{"compound": "the gas-phase reaction V(CF3)4 → V(CF3)3 + CF3", "method": "a collision-limit estimate on r2SCAN-D4//PBE0-D3(BJ)", "remark": "not checked against measurements; the functionals disagree widely; a species has a lower, rearranged form", "log10(k∞,max/s⁻¹) at 200 °C": -4.8, "log10(k∞,max/s⁻¹) at 300 °C": -0.4, "log10(k∞,max/s⁻¹) at 400 °C": 2.7}